[LAK on r2SCAN geometries] InGaZnO4 in the amorphous state, Ga atom (bonded to 4 O; 2.37 Å from the defect) at interstitial H (charge +1; as a hydroxyl; nearest metals Ga at 2.4 Å, Ga at 2.6 Å, In at 2.7 Å, In at 2.8 Å and In at 2.8 Å) (remark: such values missed their lab check; a learned potential made the glass): C_Q (e²qQ/h) of ⁷¹Ga = -30.3 MHz